Simulation summary

Crystal	Symmetry	Functional	Result	experiment
HfTi₄N₆	Cmcm	DFT (r2SCAN)	theoretical density 6.83 g/cm3; energy relative to competing phases 11 meV atom⁻¹; atomization energy per atom 6.73 eV atom⁻¹; Fermi-level density of states 0.33 per eV per atom	-
KSrPtRuO6	P21/m	DFT (r2SCAN)	theoretical density 5.83 g/cm3; energy relative to competing phases 66 meV atom⁻¹; atomization energy per atom 4.69 eV atom⁻¹	-
Li₂CaLuMgAlN₄	Pc	DFT (r2SCAN)	theoretical density 4.93 g/cm3; energy relative to competing phases 30 meV atom⁻¹; atomization energy per atom 4.64 eV atom⁻¹	-
Ni₃(O₂)₄	R-3	DFT (r2SCAN)	theoretical density 5.02 g/cm3; atomization energy per atom 3.89 eV atom⁻¹; Fermi-level density of states 0.30 per eV per atom	-
Ba3SnS5	P4/ncc	r2SCAN+rVV10	theoretical density 4.48 g/cm3; energy relative to competing phases 19 meV atom⁻¹; atomization energy per atom 4.69 eV atom⁻¹	-
Cu₄Al₄PSe₆I	F-43m	r2SCAN+rVV10	theoretical density 4.74 g/cm3; energy relative to competing phases 49 meV atom⁻¹; atomization energy per atom 3.93 eV atom⁻¹	-
Sc4SnSe3	P4/nmm	r2SCAN+rVV10	theoretical density 5.18 g/cm3; atomization energy per atom 5.06 eV atom⁻¹; Fermi-level density of states 0.493 per eV per atom	-
ZrNb₂WMoO₁₃	Pm	DFT (r2SCAN)	theoretical density 4.98 g/cm3; atomization energy per atom 6.48 eV atom⁻¹	-
ordered Ga₀.₇₅Al₁.₂₅O₃	R3c	DFT (r2SCAN)	theoretical density 4.99 g/cm3; energy relative to competing phases 15 meV atom⁻¹; atomization energy per atom 5.86 eV atom⁻¹	-
BaZrBi	I4/mmm	r2SCAN+rVV10	theoretical density 7.20 g/cm3; energy relative to competing phases 177 meV atom⁻¹; atomization energy per atom 4.22 eV atom⁻¹; Fermi-level density of states 0.81 per eV per atom	-
LaCuSe₂	P2₁/c	DFT (r2SCAN)	theoretical density 6.40 g/cm3; energy relative to competing phases -17 meV atom⁻¹; atomization energy per atom 4.76 eV atom⁻¹	density = 6.65 g/cm³ (monoclinic, X-ray)
NbSn₂	Fddd	DFT (r2SCAN)	theoretical density 8.12 g/cm3; energy relative to competing phases -2 meV atom⁻¹; atomization energy per atom 4.43 eV atom⁻¹; Fermi-level density of states 0.54 per eV per atom	density = 8.08 g/cm³
CoGa₅(BO₃)₆	P-1	DFT (r2SCAN)	theoretical density 4.98 g/cm3; energy relative to competing phases 13 meV atom⁻¹; atomization energy per atom 5.84 eV atom⁻¹	-
ZrOs₂Si₂	Pbca	DFT (r2SCAN)	theoretical density 11.64 g/cm3; energy relative to competing phases 14 meV atom⁻¹; atomization energy per atom 6.94 eV atom⁻¹; Fermi-level density of states 0.27 per eV per atom	-
Ir2Zn2Sb	Pcca	DFT (r2SCAN)	theoretical density 12.92 g/cm3; energy relative to competing phases 181 meV atom⁻¹; atomization energy per atom 4.06 eV atom⁻¹; Fermi-level density of states 0.35 per eV per atom	-
SiO2	C2/m	DFT (r2SCAN)	theoretical density 1.68 g/cm3; energy relative to competing phases 20 meV atom⁻¹; atomization energy per atom 6.45 eV atom⁻¹	SiO2 (amorphous, fused quartz): density = 2200 kg/m³ (298 K); SiO2 (α-quartz, P3221): cohesive energy = 1859 kJ/mol (298 K, enthalpy of atomisation from thermochemical data)
Ti2Ru3O10	Cmmm	DFT (r2SCAN)	theoretical density 5.90 g/cm3; energy relative to competing phases 24 meV atom⁻¹; atomization energy per atom 5.80 eV atom⁻¹; Fermi-level density of states 0.24 per eV per atom	-
Nb₅WSb₂	P4₂/nnm	DFT (r2SCAN)	theoretical density 10.26 g/cm3; energy relative to competing phases 64 meV atom⁻¹; atomization energy per atom 5.89 eV atom⁻¹; Fermi-level density of states 0.35 per eV per atom	-
Ag2MgGeS4	I-4	r2SCAN+rVV10	theoretical density 4.15 g/cm3; energy relative to competing phases 18 meV atom⁻¹; atomization energy per atom 3.70 eV atom⁻¹	-
BaW₂₈Al₆Ge₂B₃₂	Cmmm	DFT (r2SCAN)	theoretical density 12.71 g/cm3; atomization energy per atom 6.88 eV atom⁻¹; Fermi-level density of states 0.29 per eV per atom	-
Ba8Hf3Nb4O24	Pm-3m	hybrid DFT (HSE06)	theoretical density 7.04 g/cm3; energy relative to competing phases 45 meV atom⁻¹	-
KBaCdPTe	Cmc2₁	r2SCAN+rVV10	theoretical density 4.38 g/cm3; energy relative to competing phases 155 meV atom⁻¹; atomization energy per atom 3.11 eV atom⁻¹	-
Ni₂VPb	Cmmm	DFT (r2SCAN)	theoretical density 9.41 g/cm3; atomization energy per atom 4.19 eV atom⁻¹; Fermi-level density of states 0.624 per eV per atom	-
HgPt₁₇S₃₆	P-3m1	HSE06+D3	theoretical density 8.53 g/cm3; energy relative to competing phases 41 meV atom⁻¹	-